wurtzstannite copper zinc silicon selenide, Bi_Se defect (site 3 of 3), 1/16 substitution
functional: HSE
calculated energy gap between occupied and unoccupied states: 0.795 eV
cell spin magnetic moment: 1 Bohr magnetons
largest local magnetic moment (spin contribution): 0.222 Bohr magnetons